r2SCAN run on Ru [Fm-3m], Cu substituting for Ru, 1 in 27 finished: substitutional energy = 0.4 eV
N12 run on monoclinic WAl4 [Cm, No. 8], Sn dopant on a W site (11-fold site), sublattice concentration 1/6 (remark: doubtful: it includes the strain energy of another functional's geometry) finished: substitutional energy = 2.1 eV
PBEsol run on tetragonal hafnium disulphide (HfS2) [I4_1/amd, No. 141], Sb dopant on a S site, sublattice concentration 1/16 (remark: doubtful) finished: substitutional energy = 3.0 eV
SCAN+rVV10 run on Cu2GaAlTe4 [I-42m], Zn substituting for Cu, 1 in 8 (remark: doubtful: it includes the strain energy of another functional's geometry) finished: substitutional energy = 0.0 eV
rVV10 run on trigonal TiMn2S6 [P-3m1, No. 164], P dopant on a S site (site 2 of 3), sublattice concentration 1/24 finished: substitutional energy = 1.4 eV
r2SCAN run on RuCu2Al6 [P-3m1], Li substituting for Cu, 1 in 8 finished: substitutional energy = 1.3 eV
vdW-DF-cx run on monoclinic Pb7S5Se2 [C2/m, No. 12], Sn dopant on a Pb site (site 4 of 4), sublattice concentration 1/21 (remark: doubtful: it includes the strain energy of another functional's geometry) finished: substitutional energy = 0.3 eV
MACE-MPA-0+D3(BJ) (machine-learned potential) run on tetragonal Ca4BiTe2Br [I4/mmm, No. 139], I dopant on a Te site, sublattice concentration 1/10 finished: substitutional energy = 0.3 eV
r2SCAN run on monoclinic SrTiVO5 [C2/c, No. 15], La dopant on a Sr site, sublattice concentration 1/4 finished: substitutional energy = -1.0 eV
r2SCAN+SOC run on rhombohedral Ge3Si [R3m, No. 160], As dopant on a Ge site (site 4 of 12), sublattice concentration 1/36 (remark: doubtful: it includes the strain energy of another functional's geometry) finished: substitutional energy = 0.7 eV
r2SCAN run on tetragonal YGaAl2 [P4/mmm, No. 123], Si dopant on an Al site, sublattice concentration 1/16 finished: substitutional energy = 0.4 eV
vdW-DF run on orthorhombic La7Pt2Te2 [Imm2, No. 44], K dopant on a La site (3-fold site), sublattice concentration 1/21 (remark: doubtful: it includes the strain energy of another functional's geometry) finished: substitutional energy = 0.8 eV
PET-OMat-S (machine-learned potential) run on tetragonal Fe9PtNi2 [P4/mmm, No. 123], Cu dopant on a Fe site (next to 8 Fe), sublattice concentration 1/18 finished: substitutional energy = 0.3 eV
AM05 run on tetragonal Ag2ZnGeTe4 [I-4, No. 82], vanadium dopant on a Ge site, sublattice concentration 1/4 (remark: doubtful: it includes the strain energy of another functional's geometry) finished: substitutional energy = 0.6 eV
vdW-DF-C09 run on tetragonal scheelite bismuth orthovanadate [I4_1/a, No. 88], Ag dopant on a Bi site, sublattice concentration 1/4 finished: substitutional energy = 5.1 eV
BEEF-vdW run on IrO2 [P42/mnm], P substituting for Ir, 1 in 8 finished: substitutional energy = -1.6 eV
AM05 run on metallic rhodium (Rh), substitutional Ni dopant, sublattice concentration 1/27 (remark: doubtful: it includes the strain energy of another functional's geometry) finished: substitutional energy = 0.3 eV
BEEF-vdW run on hexagonal HfTa2Nb3N6 [P-6m2, No. 187], S dopant on a N site (next to 6 Nb), sublattice concentration 1/24 (remark: doubtful: it includes the strain energy of another functional's geometry) finished: substitutional energy = 2.9 eV
r2SCAN+D3(BJ)-ATM run on 1T-niobium disulphide, N dopant on a S site, sublattice concentration 1/18 finished: substitutional energy = 0.8 eV
PBEsol run on Ru5Sn7 [I4mm], In substituting for Sn (site 3 of 3), 1 in 21 finished: substitutional energy = 0.4 eV
rMS-RPBEl run on MnAl6 [Cmcm], Cd substituting for Mn, 1 in 6 (remark: doubtful: it includes the strain energy of another functional's geometry) finished: substitutional energy = 2.8 eV
HSE06 run on monoclinic Li2NbO3 [C2/m, No. 12], vanadium dopant on a Nb site, sublattice concentration 1/6 finished: substitutional energy = -0.8 eV
HSE06 run on trigonal Sc3CuZn3Si2 [P31m, No. 157], In dopant on a Si site, sublattice concentration 1/6 finished: substitutional energy = 1.3 eV
r2SCAN+rVV10 run on tetragonal strontium orthostannate (Sr2SnO4) [P4_2/ncm, No. 138], S dopant on an O site (site 2 of 3), sublattice concentration 1/16 finished: substitutional energy = 4.0 eV